We ran r2SCAN+rVV10 on SrSnAs (P4/nmm) and found that its shear modulus is 24 GPa and its Young's modulus is 62 GPa.
We ran r2SCAN on NaCo2Si4 (R-3m) and found that its shear modulus is 28 GPa and its Young's modulus is 73 GPa.
We ran r2SCAN+rVV10 on Si$_2$O$_3$Te (P2$_1$) and found that its shear modulus is 30 GPa and its Young's modulus is 64 GPa.
We ran r2SCAN+rVV10 on Ta$_2$SiTe$_4$ (P-1) and found that its shear modulus is 28 GPa and its Young's modulus is 70 GPa.